With r2SCAN, we obtain for lutetium barium copper oxide (LuBa$_{2}$Cu$_{3}$O$_{6}$) (#123) (under biaxial strain of -1.6% in the (001) plane) a mean in-plane stress, positive in tension of -5.248 GPa. With PET-MAD-S 1.6 (machine-learned potential), we obtain for gold cobalt arsenide (AuCoAs$_{2}$) (#164) (under biaxial strain of +1.5% in the (10$\bar{1}$0) plane) a mean in-plane stress, positive in tension of 1.510 GPa. With PBE, we obtain for barium zirconium titanium oxide (Ba$_{2}$ZrTiO$_{6}$) (#123) ((001) plane strained biaxially by -4.5%, remaining dimensions unchanged) a mean in-plane stress, positive in tension of -22.11 GPa. With rigid-ion Morse (force field), we obtain for GeMg$_{4}$O$_{12}$Si$_{2}$Sn (#1) (under biaxial strain of +1% in the (100) plane) (remark: doubtful: it relaxed to a cell whose proportions differ from the given one's by over 8%) a mean in-plane stress, positive in tension of 0.910 GPa. Calculations on scandium indium yttrium oxide (ScInY$_{2}$O$_{6}$) (#146) ((10$\bar{1}$0) plane strained biaxially by -3%, remaining dimensions unchanged) with PBEsol yield a mean in-plane stress, positive in tension of -11.11 GPa. With PBEsol, we obtain for Au4InBi (R3) (-4.5% biaxial strain in the (0001) plane, other dimensions held) a mean in-plane stress, positive in tension of -14.77 GPa. Calculations on HfZrO4 (P21) (+2.4% biaxial strain in the (001) plane, other dimensions held) with PBEsol yield a mean in-plane stress, positive in tension of 11.87 GPa. Calculations on GeSi (#9) (under biaxial strain of -2% in the (010) plane) with PBEsol yield a mean in-plane stress, positive in tension of -3.786 GPa. Calculations on GeBi2Te4 (R3m) (+3% biaxial strain in the (0001) plane, other dimensions held) with rVV10 yield a mean in-plane stress, positive in tension of 2.282 GPa. With r2SCAN, we obtain for PbSn4Se5 (I4/mmm) (+2.4% biaxial strain in the (001) plane) a mean in-plane stress, positive in tension of 2.898 GPa. With PBE, we obtain for Mg$_{2}$SSe (#115) (under biaxial strain of +1% in the (001) plane) a mean in-plane stress, positive in tension of 0.390 GPa. Calculations on cubic perovskite CsCdF3 (Pm-3m) (-2% biaxial strain in the (001) plane) with PBEsol yield a mean in-plane stress, positive in tension of -2.808 GPa. With PBE, we obtain for copper cadmium hafnium oxide (Cu$_{2}$CdHfO$_{4}$) (#12) (under biaxial strain of +3% in the (001) plane) a mean in-plane stress, positive in tension of 5.998 GPa. With r2SCAN, we obtain for In2Ge2O7 (Fd-3m) (+3.6% biaxial strain in the (001) plane, other dimensions held) a mean in-plane stress, positive in tension of 16.43 GPa. With PBEsol, we obtain for PSbZn$_{3}$ (#25) (under biaxial strain of -2.4% in the (001) plane) a mean in-plane stress, positive in tension of -2.508 GPa. With PBE+D3(BJ), we obtain for NbPt3S6Se2 (P2/m) (-3% biaxial strain in the (100) plane) a mean in-plane stress, positive in tension of -3.738 GPa.